{"formula": "HfSe4Zr", "sg": "Pmc21", "xc": "r2SCAN+rVV10", "bulk modulus [GPa]": 34}
{"formula": "Ta3Mo", "sg": "Fm-3m", "xc": "r²SCAN", "heat of formation [eV atom⁻¹]": -0.07}
{"formula": "Hf3N4Ti", "sg": "R-3m", "case": "(01-18) slab", "xc": "BEEF-vdW, on RPBE's structures", "BEEF-vdW hydrogen adsorption energy E_ads [eV]": -0.50}
{"formula": "Rb3Bi7O9Se3", "sg": "P63", "xc": "r²SCAN", "net spin moment [μB/atom]": 0.00}
{"formula": "Al3Au2Ga", "sg": "Pn-3m", "xc": "r²SCAN", "net spin moment [μB/atom]": 0.00}
{"formula": "Ba3PdV4(PO4)8", "sg": "C2", "xc": "r2SCAN+U", "calculated density [g cm⁻³]": 3.82, "energy relative to the most stable decomposition products [meV per atom]": 37}
{"formula": "LiVIr2", "sg": "Fm-3m", "xc": "r2SCAN+rVV10", "shear modulus μ [GPa]": 134, "elastic modulus (E) [GPa]": 342}
{"formula": "PbMg4Zn14Sn3Te2O32", "sg": "C2", "xc": "HSE", "theoretical E_g [eV]": 2.99}